DFT results

When an In atom (bonded to 6 O; 2.95 Å from the defect) at an O vacancy holding one H (charge -1; as H on metal; the missing O was bonded to 2 In and 1 Ga; nearest metals Ga at 2.1 Å, Ga at 2.3 Å, In at 2.6 Å, In at 2.8 Å and In at 3.5 Å) in amorphous InGaZnO₄ is calculated with r²SCAN (remark: such values missed their lab check, which had only other elements; a learned potential made the glass; it may ionize in a larger cell; metals trap two of the electrons, and in HSE06 such forms are almost never as stable as charge +1), the quadrupole coupling C_Q of ¹¹⁵In is 174 MHz and the field-gradient asymmetry η is 0.29.